First-principles data

| Crystal | Symmetry | Method | Result |
|---|---|---|---|
| Ca2Ag3AlSn4 | P-4m2 | r²SCAN | free-carrier plasma energy without interband screening 4.66 eV; minimum unscreened plasma energy over polarizations 1.33 eV; lowest plasmon energy ħω_pl 12.24 eV; solar absorptance at zero transmittance 43 %; daylight transmittance of a 10 nm film 21 %; bandwidth of hyperbolic dispersion 0.76 eV |
| hexagonal Ti3AsTe3 | P63/m | r2SCAN+rVV10 | atomic volume 24.9 A^3/atom |
| orthorhombic NaCuZrS3 | Cmcm | r2SCAN shifted to the HSE06 gap | zero-frequency electronic refractive index 2.75; clamped-ion dielectric permittivity ε(∞) 7.56; refractive index n (λ = 589 nm) 3.10; static electronic birefringence 0.403; birefringence at a wavelength of 589 nm 0.607; photon energy hν at the 1 per micron onset of direct absorption 1.46 eV |
| hexagonal Hf4AuC2S | P-6m2 | r²SCAN | formation enthalpy -1.13 eV per atom |